DFT results

InAlMg2 (P2/m), neutral Al monovacancy (VAl), simulation box of 32 atoms / DFT (PBEsol) / density of states within about 0.4 eV of the Fermi level 0.397 states/eV per atom
AuAl7Sc8 (Fd-3m), far configuration / DFT (PBEsol) / density of states within about 0.4 eV of the Fermi level 0.656 states/eV per atom
Ni2GeSi (P2_1/m), Zn dopant on a Si site (ZnSi), site fraction 1/8 / DFT (PBEsol) / density of states within about 0.4 eV of the Fermi level 0.285 states/eV per atom
TaW3S8 (Pmm2), Nb substituting for W (site 3 of 3), 1 in 6 / GFN1-xTB (tight binding) / density of states within about 0.4 eV of the Fermi level 0.593 states/eV per atom
Al2RhRu (Pm), neutral Al monovacancy (VAl) (site 6 of 6), simulation box of 24 atoms / SCAN (remark: doubtful) / density of states within about 0.4 eV of the Fermi level 0.544 states/eV per atom
HfTi2CN2 (P3m1) / DFT-LDA / density of states within about 0.4 eV of the Fermi level 0.347 states/eV per atom
Ti4GeSi7 (C2) / DFT (PBEsol) / density of states within about 0.4 eV of the Fermi level 0.354 states/eV per atom
TiTaPN (I-4m2) / PBE+rVV10L / density of states within about 0.4 eV of the Fermi level 0.630 states/eV per atom
δ-MoN (P63mc), B substituting for N (site 2 of 2), 12.5% B / DFT (PBEsol) / density of states within about 0.4 eV of the Fermi level 0.470 states/eV per atom
Al2RhIrRu2Ti2 (I4mm) / DFT (PBEsol) / density of states within about 0.4 eV of the Fermi level 0.305 states/eV per atom / shear modulus (Hill average) 113.3 GPa / Young's modulus (Hill average) 292.2 GPa / highest zone-centre vibration of the computed cell 403.7 cm⁻¹ / energy of mixing from TiRuRhAl and TiRuIrAl in the P4mm structure -4.231 meV/atom / Poisson's ratio (Hill average) 0.289
Zr7HfN8 (C2/m), neutral H interstitial (H_i), simulation box of 32 atoms / r2SCAN meta-GGA / density of states within about 0.4 eV of the Fermi level 0.314 states/eV per atom
In3Ag12Au (Pmmm), Cd dopant on an Ag site (CdAg) (site 5 of 5), dopant: Cd, 8.33% / r2SCAN meta-GGA / density of states within about 0.4 eV of the Fermi level 0.280 states/eV per atom
TaMoS3Te (P3m1), neutral Ta vacancy, 24-atom cell / r2SCAN+rVV10 / density of states within about 0.4 eV of the Fermi level 0.357 states/eV per atom
In2Co4ZrHfSc2 (Amm2) / DFT (PBE) / density of states within about 0.4 eV of the Fermi level 0.993 states/eV per atom
B20 NiSi (P2_13), neutral N interstitial (N_i), simulation box of 32 atoms / DFT (PBEsol) / density of states within about 0.4 eV of the Fermi level 0.341 states/eV per atom
Sc6CdIn (P-6m2) / r2SCAN meta-GGA (remark: doubtful: the average over energy may be far from the value at the Fermi level itself, and can even change the other way) / density of states within about 0.4 eV of the Fermi level 1.240 states/eV per atom
Co3RuSi8 (Cmmm) / PW91 / density of states within about 0.4 eV of the Fermi level 0.398 states/eV per atom
NiPdTe2Se2 (P2/m), In dopant on a Pd site (InPd), site fraction 1/4 / DFT (PBEsol) / density of states within about 0.4 eV of the Fermi level 0.523 states/eV per atom
ZnSiSb2 (R3m) / DFT-LDA / density of states within about 0.4 eV of the Fermi level 0.240 states/eV per atom
Al2Mo3Nb3C4 (P-3m1) / r2SCAN meta-GGA / density of states within about 0.4 eV of the Fermi level 0.469 states/eV per atom
Si2CGe (P3m1), neutral Ge vacancy (site 1 of 2), 32-atom cell / DFT-LDA / density of states within about 0.4 eV of the Fermi level 0.150 states/eV per atom
Al4WTi (Amm2) / r2SCAN meta-GGA / density of states within about 0.4 eV of the Fermi level 0.523 states/eV per atom
Sn4Cu3Au4Pd (C2/m) / r2SCAN meta-GGA / density of states within about 0.4 eV of the Fermi level 0.329 states/eV per atom
NiSi2 (R-3m), Sb dopant on a Si site (SbSi), -2% equibiaxial strain parallel to (111), Sb doping level 6.25% / DFT (PBE) / density of states within about 0.4 eV of the Fermi level 0.342 states/eV per atom
Ge3C (P-3m1) / PBE+D3(BJ) / density of states within about 0.4 eV of the Fermi level 0.143 states/eV per atom
Co2LiS2O2 (Cm) / PW91 / density of states within about 0.4 eV of the Fermi level 0.602 states/eV per atom
SnGe3 (P3m1) / r2SCAN+rVV10 / density of states within about 0.4 eV of the Fermi level 0.076 states/eV per atom
TiGeSi (F222), Ga dopant on a Ge site (GaGe), site fraction 1/12 / r2SCAN+D3(BJ)-ATM / density of states within about 0.4 eV of the Fermi level 0.368 states/eV per atom
gamma-ZrH / DFT (PBEsol) / density of states within about 0.4 eV of the Fermi level 0.555 states/eV per atom
CaNa4CS (P-6m2), neutral Ca monovacancy (VCa), simulation box of 28 atoms / DFT-LDA (remark: doubtful) / density of states within about 0.4 eV of the Fermi level 0.313 states/eV per atom
Al9Nb3Ti4 (P4/mmm) / r2SCAN+rVV10 / density of states within about 0.4 eV of the Fermi level 0.577 states/eV per atom
bcc Ta, W substitutional (WTa), site fraction 1/32 / revPBE / density of states within about 0.4 eV of the Fermi level 1.241 states/eV per atom